Task: estimate the DFT-r2SCAN result for monoclinic GaPt<sub>3</sub>La<sub>3</sub> (C2/m).
Answer: ΔH<sub>f</sub> -1.16 eV atom⁻¹